* Sc₆Cu₁₆Al₇ in Fm3̄m: DFT-r2SCAN shear modulus 72 GPa, tensile modulus 180 GPa
* MnFe₄Ga(100) in P1̄: DFT-r2SCAN E_vac − E_F 4.60 eV